[HISS] LaRu2P2 (I4/mmm): calculated band gap = 0.00 eV [measured: band gap = 0 eV (a metal, no gap)]
[r2SCAN+D3(BJ)] Hg3S2Se (C2, #5): volume = 24.9 Å³ per atom
[DFT (PBEsol)] intermetallic CaYNi2 (P4/mmm, #123): elastic Debye temperature = 303.2 K
[r2SCAN+SOC] intermetallic ScPdAu (I4mm, #107): calculated band gap = 0.00 eV
[GAM] chalcopyrite cadmium germanium arsenide (I-42d, #122), ε = +3% along [110], all other strain components zero: lowest optical phonon at the zone centre (negative if imaginary) = 48.10 cm⁻¹
[G0W0+BSE] SrBa2PbTeSe3 (Pm, #6): refractive index at 589 nm with excitons = 2.753
[DFT (PBEsol)] intermetallic CrRe3Fe2Al2 (Fmmm, #69) (remark: doubtful): density of states within about 0.4 eV of the Fermi level = 0.961 states/eV per atom
[vdW-DF3-opt1] Au3NbSe2Te2 (Cmm2, #35): calculated band gap = 0.60 eV